Within r²SCAN+U+rVV10, LiNiCl4 (P-1) is found to have a Bader partial charge averaged over Li sites of 0.90 e, a Bader partial charge averaged over Ni sites of 1.16 e and a Bader partial charge averaged over Cl sites of -0.52 e.
Within r²SCAN+rVV10, Fr2NaLaAt6 (Fm-3m) is found to have a ΔEf of -1.45 eV/atom.